Simulation summary

Compound  System  Method  Remark  Result
transition state in the aqueous cleavage of the Hf-O bond of Hf(OH)2F-OHf(OH)3 (a cluster model of HfO2) by acid hydrolysis with H3O⁺  3 further explicit waters, etchant at 1 mol/L, hydrolysis; at this point: Hf-O breaks  B3LYP-D4/C-PCM  -  Hf(central)–O(leaving) bond length 3.105 Å; magnitude of the imaginary frequency ν‡ 67 cm-1
third transition state in the aqueous cleavage of the Hf-O bond of Hf(OH)3-OZr(OH)3 (a cluster model of doped or mixed HfO2) by H2O2 (keeping its O-O bond)  3 further explicit waters, etchant at 1 mol/L, a path on which the metal first binds the new group; at this point: Hf-O forms and 2 H transfers  B3LYP-D4/C-PCM  -  Hf(central)–O(leaving) bond length 2.182 Å; magnitude of the imaginary frequency ν‡ 800 cm-1; hafnium–oxygen separation along the forming bond 2.151 Å; angle of the bond being formed to the leaving-group bond 165 deg
gas-phase reaction HfCp2Cl2 + SiH3OH → Hf(OSiH3)Cp2Cl + HCl  second reactant: a molecular model of a lone silanol, in its smallest model; surface modeled: silica  ωB97X-D3(BJ)  -  new Hf–O bond length in the first product 1.97 Å; Mayer bond order (MBO) of the newly formed Hf–O bond in the first product 0.96; q_Hf (Hirshfeld, product 1) 0.58 e; r_H–Cl (new bond in product 2) 1.28 Å; Mayer bond order of the new H-Cl bond in the second product 0.99
gaseous Hf(OtBu)3  name: tris(tert-butoxo)hafnium  ωB97X-D3(BJ)  -  Hf–O distance (center to ligand) 1.927 Å; O-Hf-O bond angle (min.) 119 deg; widest angle at hafnium between two Hf–O bonds 120 deg
gas-phase reaction Hf(MeCp)2(CH3)2 + Si(OH)(NH2)3 → Hf(OSi(NH2)3)(MeCp)(CH3)2 + MeCpH  second reactant: a molecular model of a silanol on nitride; surface modeled: silicon nitride; MeCpH: 1-methylcyclopentadiene  ωB97X-D3(BJ)  -  new Hf–O bond length in the first product 1.95 Å; Mayer bond order (MBO) of the newly formed Hf–O bond in the first product 1.00; q_Hf (Hirshfeld, product 1) 0.68 e; r_H–C (new bond in product 2) 1.11 Å; Mayer bond order of the new H-C bond in the second product 0.92
an intermediate of the gas-phase ligand exchange Hf(CH3O)4 + Al(CH3)3 → Hf(CH3O)3(CH3) + Al(CH3O)(CH3)2  singlet, with both the old and the new bonds  ωB97X-D3(BJ)  -  Hf-O bond length (bond that breaks during the reaction) 2.09 Å; MBO of the Hf–O bond that breaks in the reaction 0.60; Al-C bond length (bond that breaks during the reaction) 2.04 Å; MBO of the Al–C bond that breaks in the reaction 0.78; distance between the Hf and C atoms that become bonded in the reaction 2.61 Å; MBO of the Hf–C bond that forms in the reaction 0.31
reactant complex of the gas-phase reaction Hf(CH3O)3Cp + SiF(OH)(OSiH3)2 → Hf(OSiF(OSiH3)2)(CH3O)2Cp + CH3OH  singlet; second reactant: a molecular model of a silanol beside a fluoride; surface modeled: silica  ωB97X-D3(BJ)  -  Hf-O bond length (bond that breaks during the reaction) 2.02 Å; MBO of the Hf–O bond that breaks in the reaction 0.83; H-O bond length (bond that breaks during the reaction) 0.98 Å; MBO of the H–O bond that breaks in the reaction 0.83; distance between the Hf and O atoms that become bonded in the reaction 2.37 Å; MBO of the Hf–O bond that forms in the reaction 0.35
third intermediate in the aqueous cleavage of the Hf-O bond of Hf(OH)3-OAl(OH)2(H2O) (a cluster model of doped or mixed HfO2) by H2O2 (keeping its O-O bond)  3 further explicit waters, etchant at 1 mol/L, a path on which the metal first binds the new group; at this point: with the bond whole and a new group other than water on the metal  B3LYP-D4/C-PCM  -  Hf(central)–O(leaving) bond length 2.217 Å
second transition state in the aqueous cleavage of the Hf-O bond of Hf(OH)3-OTi(OH)3 (a cluster model of doped or mixed HfO2) by HF  3 further explicit waters, etchant at 1 mol/L, a path on which the metal first binds the new group; at this point: H transfer  B3LYP-D4/C-PCM  -  Hf(central)–O(leaving) bond length 2.102 Å; magnitude of the imaginary frequency ν‡ 667 cm-1
third intermediate in the aqueous cleavage of the Hf-O bond of Hf(OH)3-OHf(OH)3 (a cluster model of HfO2) by H2PO4⁻  3 further explicit waters, etchant at 1 mol/L, a path on which the metal first binds the new group; at this point: with the bond whole and a new group other than water on the metal  B3LYP-D4/C-PCM  -  Hf(central)–O(leaving) bond length 2.256 Å
gas-phase reaction Hf(CH3O)3Cp + HOSiH2OSiH2OH → Hf(OSiH2OSiH2OH)(CH3O)2Cp + CH3OH  second reactant: a molecular model of a pair of neighbouring silanols; surface modeled: silica  ωB97X-D3(BJ)  the new group bends back onto the metal, which a surface may not allow  new Hf–O bond length in the first product 2.00 Å; Mayer bond order (MBO) of the newly formed Hf–O bond in the first product 0.86; new H–O bond length in the first product 0.98 Å; Mayer bond order (MBO) of the newly formed H–O bond in the first product 0.85; q_Hf (Hirshfeld, product 1) 0.72 e
the first transition state in the aqueous cleavage of the Hf-O bond of Hf(OH)3-OAl(OH)2(H2O) (a cluster model of doped or mixed HfO2) by HCl  3 further explicit waters, etchant at 1 mol/L, its parts already together, a path on which the metal first binds the new group; at this point: Hf-Cl forms  B3LYP-D4/C-PCM  -  Hf(central)–O(leaving) bond length 2.213 Å; magnitude of the imaginary frequency ν‡ 88 cm-1; hafnium–chlorine separation along the forming bond 3.382 Å; angle of the bond being formed to the leaving-group bond 139 deg